According to r²SCAN+rVV10, Ni$_{2}$Sb$_{3}$Te [Pm] has an average volume per atom of 21.3 Å³ per atom.
According to r²SCAN+D4, a Nb$_{2}$Te(001) slab [P4/nmm] has a work function of 3.88 eV.
At the Boltzmann equation in r²SCAN+rVV10 level, TiCuAgTe$_{3}$ [C2/m] shows an off-diagonal fraction κ$_{OD}$/κ$_{L}$ at 300 K (BTE, r2SCAN) of 5.00 %, a ratio of the largest to the smallest principal lattice thermal conductivity at 300 K in r2SCAN with van der Waals interactions of 1.78, a κ$_{lat}$ along the lowest-conductivity axis (T = 300 K, r2SCAN+rVV10) of 1.21 W m-1 K-1, a mode-averaged phonon linewidth normalized by frequency at 300 K in r2SCAN with van der Waals corrections of 2.6 % and an orientation-averaged phonon thermal conductivity at 300 K from r²SCAN Boltzmann transport calculations of 1.73 W m-1 K-1.
According to r²SCAN+U, Ni$_{3}$K$_{2}$Ge$_{5}$O$_{14}$ [P$\bar{1}$] has a shear modulus G of 49 GPa and a modulus of elasticity in tension of 125 GPa.
According to DFT (r2SCAN), the (101) surface of ReNi [P4/mmm] has a work function of 5.30 eV.
According to DFT (r2SCAN), Mo$_{2}$K$_{2}$O$_{7}$ [P$\bar{1}$] has a density ρ of 3.61 g/cm^3, an energy above the convex hull of competing phases of -20 meV atom⁻¹ and an E$_{coh}$ per atom of 5.24 eV/atom.
According to the Boltzmann equation for a metal (r²SCAN, scaled by Ziman's formula, with PBEsol's spin-orbit correction), WTa [Fd$\bar{3}$m] has a Ziman resistivity ρ$_{e}$-ph at T = 77 K of 1.15 μΩ cm.
According to DFT (r2SCAN), a tetragonal CsN$_{3}$(112) slab [I4/mcm] has an E$_{surf}$ of 0.15 J/m2.
According to Boltzmann equation in PET-MAD, on a structure that the potential relaxed and DFT didn't, with Si's mass set to 74, ZnAg$_{2}$SiSe$_{4}$ [I$\bar{4}$] (temperature: 300, grain: 20, mass of: Si, mass: 74.0) has an average κ$_{L}$ at 300 K (MLIP, BTE, one element's mass modified) of 0.56 W m-1 K-1, a lattice thermal conductivity along the most conductive direction at 300 K from the Boltzmann transport equation (machine-learned potential, atomic mass of one element changed) of 0.60 W m-1 K-1, a lattice thermal conductivity along the least conductive direction at 300 K (BTE, machine-learned potential, atomic mass of one element changed) of 0.49 W m-1 K-1, a lattice thermal conductivity anisotropy ratio κ$_{max}$/κ$_{min}$ at 300 K (BTE, machine-learned potential, one element's mass changed) of 1.21, an average κ$_{L}$ at 300 K without isotope scattering (MLIP, BTE, one element's mass altered) of 0.56 W m-1 K-1 and a phonon ⟨Γ/ω⟩ at 300 K (MLIP, BTE, modified mass for one element) of 6.04 %.
According to r²SCAN+U, FeMg$_{14}$CaO$_{16}$ [Pmmm] has a density ρ of 3.70 g/cm^3 and an energy above the convex hull of competing phases of 42 meV atom⁻¹.
According to B3LYP, ordered CdTe$_{0.25}$Se$_{0.75}$ [Pmm2] has a high-frequency relative permittivity of 6.74, a lowest Γ-point optical vibrational wavenumber of 39 cm^-1 and a maximum phonon frequency ω$_{max}$ at Γ (with NAC) of 189 cm^-1.
According to r²SCAN+rVV10, InAs$_{3}$Se$_{6}$ [P2$_{1}$/m] has an E$_{form}$ of -0.25 eV/atom.
At the HSE06, on the structure from r²SCAN+U level, V$_{4}$Sr$_{4}$O$_{11}$ [Pm] shows a high-frequency relative permittivity of 5.61.
At the DFT (r2SCAN) level, HfGeO$_{4}$ [I4$_{1}$/amd] (temperature: 300) shows a c-axis phonon thermal conductivity κ$_{ph}$ at T = 300 K (Boltzmann transport equation, r²SCAN meta-GGA) of 14.37 W m-1 K-1.
According to DFT (r2SCAN), TiY$_{3}$N$_{4}$ [Cmmm] has an average volume per atom of 13.2 Å³ per atom.
At the DFT (r2SCAN) level, the (041) surface of HfSb [Cmcm] shows an E$_{surf}$ of 1.08 J/m2.
At the Boltzmann equation in r²SCAN+rVV10 level, InGeTe$_{3}$ [R$\bar{3}$] (temperature: 390, grain: 20) (remark: relaxed again to a c axis 7% shorter than its try's) shows an orientation-averaged phonon thermal conductivity at 390 K from r²SCAN Boltzmann transport calculations of 1.35 W m-1 K-1, a κ$_{lat}$ along the lowest-conductivity axis (T = 390 K, BTE, r²SCAN) of 0.56 W m-1 K-1, a highest-to-lowest directional ratio of lattice thermal conductivity κ$_{l}$ at 390 K obtained by solving the BTE with r2SCAN force constants of 3.11, a mean relative phonon linewidth at 390 K (BTE, r2SCAN) of 3.63 %, an off-diagonal fraction κ$_{OD}$/κ$_{L}$ at 390 K (BTE, r2SCAN) of 8.17 % and a r2SCAN-BTE mean phonon thermal conductivity κ$_{ph}$ at 390 K with 20 nm grains of 0.655 W m-1 K-1.
According to PBE0, ZrKF$_{5}$ [P2$_{1}$/c] has a theoretical electronic band gap of 9.11 eV.
At the DFT (r2SCAN) level, V$_{4}$C$_{3}$H [R$\bar{3}$m] shows a density ρ of 5.78 g/cm^3, an energy above the convex hull of competing phases of 27 meV atom⁻¹, an E$_{coh}$ per atom of 6.05 eV/atom and a density of states at the Fermi level of 0.33 per eV per atom.
According to DFT (r2SCAN), Zn4TeSe3 [R3m] has a lattice thermal conductivity κ$_{a}$ at 300 K from r2SCAN BTE calculations of 12.35 W m-1 K-1, a lattice contribution to the thermal conductivity along b at 300 K (Boltzmann transport, r2SCAN meta-GGA) of 12.35 W m-1 K-1, a c-axis phonon thermal conductivity κ$_{ph}$ at T = 300 K (Boltzmann transport equation, r²SCAN meta-GGA) of 9.80 W m-1 K-1, a MFP below which phonons contribute 50% of κ$_{lat}$ at 300 K (r²SCAN, BTE) of 108.3 nm, a κ$_{L}$ (avg., isotopically pure, 300 K, r2SCAN-BTE) of 12.04 W m-1 K-1 and a r2SCAN BTE 4ph share of heat-carrying phonon scattering at T = 300 K of 16.2 %.
At the DFT (r2SCAN) level, Fe$_{17}$Tm$_{2}$C$_{3}$ [R$\bar{3}$m] (remark: 4f moments left out) shows a magnetization M of 1.90 Bohr magnetons per atom.
At the hybrid DFT (HSE06) level, KSb$_{2}$Se$_{4}$ [P$\bar{1}$] shows a theoretical electronic band gap of 1.61 eV.
At the r²SCAN+U level, Zn$_{3}$Ni$_{3}$As$_{4}$O$_{16}$ [P2$_{1}$/c] shows a shear modulus G of 38 GPa and a modulus of elasticity in tension of 97 GPa.
According to DFT (r2SCAN), Ba2NbO4 [I4/mmm] has an average volume per atom of 16.1 Å³ per atom.